Q: What does r2SCAN meta-GGA give for tetragonal MnFePd$_{2}$ (space group P4/mmm, #123)?
A: The energy of formation is -0.25 eV per atom.

Task: estimate the r2SCAN meta-GGA result for tetragonal CaCoSi (space group P4/nmm, #129).
Answer: largest atomic moment 0.88 μB, magnetisation 0.00 T, size of the spin polarisation at Fermi level 0.00 % and lead of parallel spins over the best other order -24 meV per magnetic atom

Q: What does r2SCAN+rVV10 give for orthorhombic Nb$_{2}$S$_{3}$ (space group Pnnm, #58)?
A: The volume is 18.1 Å³ per atom.

Task: estimate the r2SCAN meta-GGA result for orthorhombic Y$_{2}$Ni$_{2}$S$_{5}$ (space group Cmc2$_{1}$, #36).
Answer: largest atomic moment 1.33 μB and magnetisation 0.00 T